We ran MACE-MPA-0 (machine-learned potential) on HfAg3NaTe4 (space group P-43m, cubic) and found that its compression modulus is 26 GPa.

When Ag2Ni5Sb (space group I4/mmm, tetragonal) is calculated with r2SCAN, the compression modulus is 164 GPa.

When BiI2 (space group C2/m) is calculated with r2SCAN+D3(BJ), the compression modulus is 13 GPa.

We ran r2SCAN on ReNb8 (space group I4/mmm, tetragonal) and found that its compression modulus is 193 GPa.

When LuLaSb2 (space group P4/mmm, tetragonal) is calculated with r2SCAN, the compression modulus is 59 GPa.

We ran PET-OMAD-S (machine-learned potential) on SrRu2GeAs (space group Cm) and found that its compression modulus is 91 GPa.

When Rb4KNaLi2Te4 (space group I-42m) (on the lattice of Rb4NaAgLi2Te4) is calculated with PBEsol, the compression modulus is 26 GPa.

When Hg4P6N12S (space group I-43m) is calculated with PET-OMat-S (machine-learned potential), the compression modulus is 149 GPa.